Formula & System & Method & Remark & Result \\
\hline
w-aluminum nitride & aluminum-site yttrium neighboring aluminum-site germanium, charge 0, spin 1/2, about C1 symmetry, nucleus: Ge with 4 N at 1.91 to 1.96 Å, part of the defect and with the most spin & DD-PBE0 on HSE06 geometries & this charge is never the stable one; the sign means little, as η is near 1 & germanium-73 quadrupole coupling constant (QCC) 23.1 MHz \\
rutile germanium dioxide & oxygen-site nitrogen neighboring germanium-site arsenic, charge +1, spin 1/2, about Cs symmetry, nucleus: Ge with 5 O at 1.85 to 1.94 Å and 1 N at 1.93 Å, 1.93 Å from the atom with the most spin & r2SCAN on HSE06 geometries & - & germanium-73 quadrupole coupling constant (QCC) 30.8 MHz; Voronoi atomic spin population ρ -0.008 electrons \\
monoclinic zirconia & oxygen interstitial neighboring zirconium-site germanium, charge +1, spin 1/2, about C1 symmetry, nucleus: Ge with 6 O at 1.84 to 1.97 Å, part of the defect, 2.69 Å from the atom with the most spin & DD-PBE0 on HSE06 geometries & - & germanium-73 quadrupole coupling constant (QCC) -14.4 MHz; Voronoi atomic spin population ρ -0.004 electrons \\